DFT results

Task: estimate the GGA-PBEsol result for a sheet of MnFeBr4.
Answer: average distance from each atom to its closest neighbor 2.601 Å, vertical distance between the top and bottom atoms 3.002 Å, lattice parameter a 3.713 Å, unit cell dimension b 6.477 Å and average distance from the Br site to its 3 nearest neighbors 2.618 Å

Q: What does GGA-PBEsol give for Ba2Zn3As2O2 (space group #139) (using the Sr2Zn3As2O2 cell parameters)?
A: The average distance from each atom to its closest neighbor is 2.380 Å and the average distance from the Ba site to its 4 nearest neighbors is 2.649 Å.